Simulation summary

| compound | space group | case | measured | theory | result |
|---|---|---|---|---|---|
| ScOI | P21/c | - | - | DFT-HSE06 | calculated direct band gap 3.22 eV |
| LiPHF5 | P1 | gap: HSE06, wavelength: 157, thickness: 500 | - | an independent-particle absorption spectrum (r2SCAN, shifted to HSE06's gap) | calculated absorption onset relative to the band gap 0.01 eV; n at 157 nm 1.49; birefringence (λ = 157 nm) 0.017 |
| CuInSi4As4 | P2/c | - | - | DFT-HSE06 | formation energy per atom -0.08 eV atom⁻¹ |
| orthorhombic Sr2TlN | Cmcm | - | - | r2SCAN+rVV10 | transport spin polarisation P_t (negative for minority spin) 0.0 %; root-mean-square Fermi speed ⟨v_F²⟩^(1/2) 4.33 10⁵ m/s; smallest principal plasma frequency 0.83 eV; ρλ product 30.7 10⁻¹⁶ Ω m²; resistivity–mean free path product along the most favorable axis 16.2 10⁻¹⁶ Ω m²; worst-axis ρλ product 225.2 10⁻¹⁶ Ω m² |
| cubic CsMnCrBr6 | F-43m | - | - | r2SCAN+U+rVV10, averaged at 300 K | avg. m_h* 1.43 m_0 |
| orthorhombic Ga3AlN4 | Pmm2 | - | - | DFT-r2SCAN | electron effective mass m* 0.23 m_0 |
| orthorhombic antimony(III) oxide (Sb2O3) | Iba2 | - | Sb2O3 (phase not stated): density = 5.76 g/cm³ (one of two listed values), cohesive energy = 4.14 eV per atom (heats of formation) | DFT-r2SCAN | density 5.56 g/cm³; E_hull (compound itself excluded from the hull) 23 meV/atom; cohesive energy E_c 4.11 eV atom⁻¹ |
| rhombohedral Ca2ZnSiI | R3m | - | - | r2SCAN+rVV10 | bandwidth of hyperbolic dispersion 0.00 eV; CIELAB chroma C*_ab 7; CIELAB L* 68; CIELAB a* -3; b* color value (+ yellow, − blue) -7; lowest plasma energy ħω_p over all polarisations 1.49 eV |
| CaMgSi2P4 | I-4 | - | - | DFT-r2SCAN | magnetization M 0.00 Bohr magnetons per atom |
| tetragonal CaGeN | P4/nmm | - | - | r2SCAN+rVV10 | mean atomic volume 15.7 A^3/atom |
| PdHgCd2 | I4/mmm | - | - | anisotropic Eliashberg theory in PBEsol | T_c obtained by solving the anisotropic Eliashberg equations 0.0 K |
| tetragonal KNa5Te2F2 | P4/mmm | - | - | DFT-r2SCAN | formation energy per atom -1.85 eV atom⁻¹ |